Calculated properties

Compound  Symmetry  Method  Magnetic moment [μB per atom]
tetragonal FePd2Pt6  No. 136  DFT (r2SCAN)  0.65
monoclinic Cu2UO2(AsO4)2  No. 12  r²SCAN+U  0.00